Computed values

Compound  Symmetry  System  Method  Remark  Result
ordered Hf0.25Ti0.75Se2  P-3m1  -  r2SCAN+D3(BJ)  -  ρ 5.833 g/cm³; average nearest-neighbour interatomic distance 2.566 Å; lattice constant a 7.188 Å; unit-cell parameter c 6.069 Å; Hf–neighbour distance averaged over the 6 closest atoms 2.630 Å; Ti–neighbour distance averaged over the 6 closest atoms 2.561 Å
P2SbSn4  R-3m  -  SevenNet-0 (machine-learned potential)  -  formation energy from the elements 0.02 eV per atom
CdHg2SSe2  Cmc21  -  PET-MAD-S 1.6+D3(BJ) (machine-learned potential)  -  volume per atom 27.8 Å^3/atom
AgCu4Ti3  Pmm2  neutral Ti vacancy (VTi) (next to 8 Cu and 4 Ti), 32-atom cell, from the pure elements  r2SCAN+SOC  doubtful: it includes the strain energy of another functional's geometry  E_f 1.78 eV
Al2Co3Cu2  R3m  -  r2SCAN meta-GGA  -  DOS within ~0.2 eV of E_F 0.533 states/eV per atom; spin polarisation in the vicinity of the Fermi level -41.35 %; largest local magnetic moment (spin contribution) 1.962 μ_B
As3Ga5In2P4  Cm  -  HSE06 hybrid DFT  -  theoretical largest energy gap near the Fermi level 1.524 eV; theoretical energy separation between the highest filled and lowest empty states 1.524 eV
AgGaV  P4/nmm  Ta-for-vanadium substitution (Ta(V)), 1 in 8  DFT (PBEsol)  -  ΔE_sub 0.48 eV
Cr3NPd  Pm-3m  O-for-N substitution (ON), 25% O  rMS-RPBEl  not the ground state; doubtful  DOS within ~0.4 eV of E_F 1.191 states/eV per atom
Pd2Ge  P31m  Sb substituting for Pd (11-fold site), 1 in 18  DFT (PBEsol)  -  ΔE_sub 1.78 eV
FeMnNi2 (11-20) surface  R3m  7.3 Å film  HSE06 hybrid DFT  -  theoretical bandgap energy 0.00 eV
MoNbS6W  P3m1  Ta-for-Nb substitution (TaNb), 1 in 4  MACE-MPA-0 (machine-learned potential)  doubtful: it includes the strain energy of another functional's geometry  ΔE_sub -0.18 eV
CY (010) surface  C2/m  7.0 Å film  r2SCAN meta-GGA  -  E_surf 1.47 J/m²